First-principles data

Pb2BiNbO6 (Pmm2, no. 25) by DFT-LDA (remark: doubtful) -> hole mass (harmonic mean over directions) 1.348 m_e
Ge3SiO8 (Cmmm, no. 65), +1.5% biaxial strain in the (001) plane, other dimensions held by DFT (r2SCAN) -> hole mass (harmonic mean over directions) 1.336 m_e, energy relative to the unstrained cell 6.019 meV/atom, mean in-plane stress, positive in tension 7.482 GPa
Sc2SeTe2, 2D form, +2.4% uniaxial strain in its plane, at right angles to a shortest lattice vector, other dimensions held by DFT (PBE) -> hole mass (harmonic mean over directions) 0.196 m_e, energy relative to the unstrained cell 3.150 meV/atom, uniaxial stress, positive in tension 1.661 N/m
Ge2SSe (P2_1/m, no. 11) by DFT-LDA -> hole mass (harmonic mean over directions) 0.469 m_e
Sr2TiMnO6 (Fm-3m, no. 225) by DFT (PBEsol) (remark: not the ground state; doubtful) -> hole mass (harmonic mean over directions) 2.830 m_e
PbS2O5 (P21/c), +3% biaxial strain in the (001) plane by DFT (PBEsol) -> hole mass (harmonic mean over directions) 1.733 m_e, energy relative to the unstrained cell 2.254 meV/atom, mean in-plane stress, positive in tension 1.039 GPa
Al5PAs3Sb (R3m) by DFT (PBEsol) -> hole mass (harmonic mean over directions) 0.276 m_e, shear modulus (Hill average) 37.73 GPa, Young's modulus (Hill average) 95.86 GPa, elastic constant C11 126.5 GPa, elastic constant C12 43.85 GPa
YLuSi2O7 (C2/m), -0.5% biaxial strain in the (100) plane by r²SCAN+rVV10 -> hole mass (harmonic mean over directions) 2.694 m_e
InGaAl4P6 (C222, no. 21) by PBE+D3(BJ) -> hole mass (harmonic mean over directions) 0.301 m_e
YTaBr7Cl (P1, no. 1), +2.4% biaxial strain in the (100) plane by optB88-vdW (remark: doubtful) -> hole mass (harmonic mean over directions) 1.593 m_e
In3Al2P5 (R3m, no. 160) by DFT (PBE) -> hole mass (harmonic mean over directions) 0.227 m_e
SnGeSi2O8 (Pm, no. 6), +1.5% biaxial strain in the (001) plane by r²SCAN+D3(BJ)-ATM -> hole mass (harmonic mean over directions) 1.377 m_e, energy relative to the unstrained cell 5.396 meV/atom, mean in-plane stress, positive in tension 6.286 GPa
CsRbTeI6 (F-43m, no. 216) by DFT (PBE) (remark: doubtful) -> hole mass (harmonic mean over directions) 0.938 m_e
InAl3O6 (R3, no. 146) by TPSS -> hole mass (harmonic mean over directions) 2.041 m_e
Pb2LaNbO6 (Fm-3m, no. 225) by DFT-LDA -> hole mass (harmonic mean over directions) 0.545 m_e
ScGaAlN3 (I4mm, no. 107), +3% uniaxial strain along [110] by DFT (PBE) -> hole mass (harmonic mean over directions) 0.335 m_e, energy relative to the unstrained cell 6.192 meV/atom, uniaxial stress, positive in tension 6.403 GPa